{"formula": "Na₂Y₂ZrSe₆", "sg": "C2/m, monoclinic", "xc": "r2SCAN+rVV10", "electron m* (∥ b) [m0]": 0.55, "electron m* at 3° relative to the a axis [m0]": 0.58, "electron m* at 3° relative to the a–b plane normal [m0]": 1.0}
{"formula": "InMo₆Te₆", "sg": "C2/m, monoclinic", "xc": "r2SCAN+rVV10", "per-atom electron population of the occupied In(5s) states": 1.8, "DOS-weighted average of E − E_F over occupied In 5s states [eV]": -3.77, "per-atom electron population of the occupied In(5p) states": 1.3, "per-atom electron population of the occupied Mo(4d) states": 5.2, "DOS-weighted average of E − E_F over occupied Mo 4d states [eV]": -2.44, "per-atom electron population of the occupied Te(5s) states": 1.8}
{"formula": "Ti₈FeZn₃", "sg": "P4/mmm, tetragonal", "xc": "r²SCAN", "g(E_F) [per eV per atom]": 0.75}
{"formula": "CsRb(O2)Cl", "sg": "Cm", "xc": "r2SCAN+rVV10", "spontaneous magnetization [T]": 0.082}
{"formula": "V3Si", "sg": "I-42m", "xc": "r²SCAN", "V 3d projected DOS at the Fermi level (states/eV per V atom)": 0.62, "Si 3p projected DOS at the Fermi level (states/eV per Si atom)": 0.055}
{"formula": "Ac(OH)₂Cl", "sg": "P2₁/m, monoclinic", "xc": "HSE06", "calculated smallest valence-to-conduction band separation at the same k-point [eV]": 6.39, "calculated E_g (with SOC) [eV]": 6.31, "calculated minimum direct band gap with spin-orbit coupling [eV]": 6.31}
{"formula": "Hf₅Si₃N", "sg": "P6₃/mcm, hexagonal", "xc": "r²SCAN", "per-atom electron population of the occupied Hf(5d) states": 3.0, "DOS-weighted average of E − E_F over occupied Hf 5d states [eV]": -2.71, "per-atom electron population of the occupied Si(3p) states": 3.0, "DOS-weighted average of E − E_F over occupied Si 3p states [eV]": -3.16, "per-atom electron population of the occupied N(2p) states": 4.1, "DOS-weighted average of E − E_F over occupied N 2p states [eV]": -4.79}
{"formula": "Ba₂Pt₃ZnSi₄", "sg": "P4̄m2, tetragonal", "xc": "r²SCAN", "g(E_F) [per eV per atom]": 0.44}
{"formula": "Ti3Ru4Zn", "sg": "P4/mmm", "xc": "r²SCAN", "Ti 3d projected DOS at the Fermi level (states/eV per Ti atom)": 0.37, "Ru 4d projected DOS at the Fermi level (states/eV per Ru atom)": 0.42, "Zn 3d projected DOS at the Fermi level (states/eV per Zn atom)": 0.034}
{"formula": "ScHf₂Si₂", "sg": "P4/mbm, tetragonal", "xc": "r²SCAN", "per-atom electron population of the occupied Sc(3d) states": 1.9, "DOS-weighted average of E − E_F over occupied Sc 3d states [eV]": -1.45, "per-atom electron population of the occupied Hf(5d) states": 3.2, "DOS-weighted average of E − E_F over occupied Hf 5d states [eV]": -2.12, "per-atom electron population of the occupied Si(3p) states": 3.0, "DOS-weighted average of E − E_F over occupied Si 3p states [eV]": -3.16}
{"formula": "Fe₂Ni₅Ir", "sg": "Pbam, orthorhombic", "xc": "r²SCAN", "average Bader volume of Fe [Å^3]": 9.9, "average Bader volume of Ni [Å^3]": 11.0, "average Bader volume of Ir [Å^3]": 16.8}
{"formula": "CaSc₂Au₃", "sg": "P4/mmm, tetragonal", "xc": "r²SCAN", "remark": "metallic, and in good metals electrons carry most of the heat", "electronic thermal conductivity κ_e at room temperature estimated using the Wiedemann-Franz law [W/mK]": 32, "ratio of bulk modulus to shear modulus": 2.72, "longitudinal wave velocity [km s⁻¹]": 3.70, "shear wave velocity [km s⁻¹]": 1.84, "Debye sound velocity v_D [km s⁻¹]": 2.07, "θ_Debye [K]": 224, "minimum phonon thermal conductivity [W/mK]": 0.55}
{"formula": "Cu₂MnSnSeS₃", "sg": "Cm, monoclinic", "xc": "r²SCAN", "E_hull [meV/atom]": 20, "cohesive energy per atom [eV per atom]": 3.78, "crystal density [g cm⁻³]": 4.68, "formation energy E_f calculated with spin–orbit coupling (SOC) [eV per atom]": -0.571}
{"formula": "SrMn2CrF8", "sg": "Cmmm", "xc": "r2SCAN+U", "effective mass of holes in the b direction [m0]": 1.9}
{"formula": "V2Ni5Pt5", "sg": "C2/m", "xc": "r²SCAN", "average Bader volume of V [Å^3]": 8.9, "average Bader volume of Ni [Å^3]": 10.7, "average Bader volume of Pt [Å^3]": 16.8}
{"formula": "Sr₂SnO₂Se₂", "sg": "C2/m, monoclinic", "xc": "r²SCAN", "volume [Å^3/atom]": 22}